Calculated properties

| crystal | case | functional | remark | Bader charge transfer per unit area, bottom Mo (positive when this Mo donates electrons) [e/nm²] | upper-NiAl net Bader charge per unit area [e/nm²] |
|---|---|---|---|---|---|
| the bcc Mo(001) / Ni-terminated CsCl-type NiAl(001) junction | listed from the bottom up, matched at 4:5 surface cells, strained by up to 0.8%, each crystal's close-packed rows turned from the last one's by 27° | r2SCAN | an idealized interface | 3.4 | -3.4 |